| Formula | Space group | Case | Theory | Remark | Result |
|---|---|---|---|---|---|
| 4H-SiC (P63mc) with N on 6.25% of the Si sites (3.0×10²¹ cm⁻³) | - | periodic array of neutral dopants, site beside 4 C (quasi-cubic), at the undoped r2SCAN lattice, site symmetry m, no spin-orbit coupling | HSE06 on r2SCAN geometries | not checked against measurements; another form is close in energy, and other methods may prefer it; one dopant per cell can't show mixed charge states | number of free carriers per dopant atom in the host bands 0.00 |
| gaseous Sn(OtBu) | - | name: (tert-butoxo)tin | ωB97M-V//ωB97X-D3(BJ) | - | Sn 5p weight in the hole orbital created by vertical ionization 91 %; √⟨r²⟩ of the orbital emptied upon vertical ionization 1.9 Å |
| F dopant at the O site of amorphous In-Zn-O with cation ratio In:Zn = 2:1 | - | at an O site originally bonded to Zn at 2.07 Å, Zn at 2.10 Å, In at 2.17 Å, In at 2.32 Å | HSE06 | a learned potential made the glass; not checked against measurements; one site in one model; in a larger cell the conduction band may take its electrons; includes a lasting rearrangement of the glass | transition level (+/-) below Ec -1.54 eV |
| atomic H on Cl-precovered Mo(321) (9.0 Cl/nm²) | - | 1.11 nm² cell | rev-vdW-DF2 | - | q_Bader(ads) -0.39 e; ΔΦ_ads 0.01 eV; largest harmonic frequency of the adsorbed species 1323 1/cm |
| gaseous RuCpMe(CO)2 | - | name: dicarbonyl(cyclopentadienyl)(methyl)ruthenium | ωB97M-V//ωB97X-D3(BJ) | - | C 2p AO contribution to the excess-electron MO (optimized anion) 44 %; Ru 4d AO contribution to the excess-electron MO (optimized anion) 26 %; O 2p AO contribution to the excess-electron MO (optimized anion) 15 %; C 2s AO contribution to the excess-electron MO (optimized anion) 9 %; share of the attached electron's orbital in the relaxed anion not accounted for by the isolated atoms' occupied shells 5 %; RMS radius of the excess-electron orbital in the relaxed anion 2.1 Å |
| hydrogen interstitial (H_i) in a-In-Ga-Zn-O with In:Ga:Zn = 2:3:1 | - | 174-atom sample no. 6 | DD-PBE0 + transition-state theory with r2SCAN prefactors | a learned potential made the glass; the activation energy is too high, to judge by measurements | lg(D / cm² s⁻¹) at 100 °C for q = +1 -20.4; lg(D / cm² s⁻¹) at 200 °C for q = +1 -16.6; lg(D / cm² s⁻¹) at 300 °C for q = +1 -14.1; lg(D / cm² s⁻¹) at 400 °C for q = +1 -12.3 |
| bare tungsten(110) versus amorphous InGaZnO₄, OH coverage 6.9 nm⁻² | - | initial uptake of tetrakis(dimethylamido)hafnium after the inhibitor aniline (100 Pa; a layer with a one-molecule gap in each cell wherever it stays), precursor at 10 Pa | transition-state theory on optB88-vdW//r2SCAN+rVV10 (no better than guessing on published processes) | r2SCAN+rVV10 missed its lab check on sticking probabilities; first steps on ideal surfaces, not a film's selectivity; one patch of a glass that a learned potential made; the slab has a lower form; this approach missed its lab check on selectivity; uptake on InGaZnO4 may be too low; uptake on W(110) may be too high | log10(R_W(110)/R_InGaZnO₄) for uptake at 150 °C 7.6; log10(R_W(110)/R_InGaZnO₄) for uptake at 250 °C 8.1 |
| rutile GeO2 | P42/mnm | vacancy of O, charge +1, spin 1/2, about C2v symmetry, nucleus: Ge with 6 O at 1.87 to 1.95 Å, 3.41 Å from the atom with the most spin | HSE06 | this charge is never the stable one | ⁷³Ge quadrupolar coupling constant 18.1 MHz; η 0.68; ∫(ρ↑ − ρ↓) dV over the atom's Voronoi cell 0.018 electrons; s-projected spin magnetization within the atom's PAW sphere 0.010 electrons; Np↑ − Np↓ in the atom's PAW sphere 0.010 electrons; d-projected spin magnetization within the atom's PAW sphere 0.003 electrons |
| monoclinic (P21/c) ZrO2 with Y on 6.25% of the cation sites, Ge on 3.12% of the cation sites and compensating vacancies on 1.56% of the O sites | - | stress-free, one quasi-random Zr29Y2GeO63 cell | HSE06 on r2SCAN+rVV10 geometries | not checked against measurements | total energy difference with respect to the polar Pca2_1 polymorph -50.4 meV per formula unit |
| zirconium(III) nitride | No. 225 | Ti diffusing by the vacancy mechanism, on Zr's site, paired with a vacancy of Zr | PBEsol on r2SCAN geometries | not checked against measurements; activation energies built on it missed their lab check | activation energy for migration in three dimensions 4.14 eV; highest saddle-point energy for solute jumps, relative to the most stable solute–vacancy pair 3.60 eV |
| O vacancy near the interface of HfO₂/SiO₂ on Si(001) | - | 0.3 Å into the Si from interface 1, the upper (001) face of Si against SiO2, total charge 0, reaction: Si-Si + H2 → Si-H + H-Si | RPBE + transition-state theory with a kT/h prefactor | one path at one site in one model; not checked against measurements | log10 of the zero-point-energy-corrected forward reaction frequency in Hz (s⁻¹) at 125 °C -16.9; log10 of the zero-point-energy-corrected forward reaction frequency in Hz (s⁻¹) at 400 °C -4.5; log10(k_reverse [s⁻¹]) at 125 °C, incl. ZPE -3.3; log10(k_reverse [s⁻¹]) at 400 °C, incl. ZPE 3.6 |
| amorphous Ga-Zn oxide (Ga:Zn = 1:2) | - | Zn atom (bonded to 4 O at 1.92 to 2.09 Å), defect-free, quenched sample 2 | LAK on r2SCAN geometries | such values missed their lab check; a learned potential made the glass | QCC C_Q for Zn-67 22.6 MHz |
| InAs (F-43m) at a substitutional Te doping level of 5.6×10²⁰ cm⁻³ (As-site dopant fraction x = 3.12%) | - | periodic array of neutral dopants, at the undoped r2SCAN+rVV10 lattice, no spin-orbit coupling | HSE06 on r2SCAN geometries | not checked against measurements; the sampled k-points may miss some valleys | Fermi level position with respect to the conduction band edge (EF − Ec) 1.358 eV |
| β-trisilicon tetranitride | No. 176 | C interstitial (Cᵢ), net spin 1 μB at charge +1 and 2 μB at charge 0, in a metastable form at charge +1 | HISS | the carrier changes its orbital on the way; one vibration describes it poorly; from an extrapolated curve; such barriers missed their lab check, and real ones can be far lower | Marcus barrier height for electron trapping at the defect with charge +1 0.71 eV; classical hole capture barrier at charge 0 from the configuration coordinate diagram 0.10 eV; Marcus barrier for hole capture in charge state 0 0.09 eV |
| fourth transition state in the aqueous cleavage of the Si-C bond of Si(OH)F2-CH3 (a cluster model of a low-k organosilicate) by HF2⁻ | - | 3 further explicit waters, etchant at 1 mol/L, associative path; at this point: Si-C breaks and H transfer | B3LYP-D4/C-PCM | - | Si–C distance to the leaving group 2.158 Å; absolute value of the imaginary frequency 1509 1/cm |
| AlH₃(N(CH₃)₃) adsorbate on Co(0001) | - | - | detailed balance with unit sticking on RPBE//rev-vdW-DF2 | the same calculation in rev-vdW-DF2 missed its lab check on binding energies | log10 of the thermal desorption rate constant k_des in s⁻¹ at 200 °C -0.3; log10 of the thermal desorption rate constant k_des in s⁻¹ at 300 °C 2.7; log10 of the thermal desorption rate constant k_des in s⁻¹ at 400 °C 4.8 |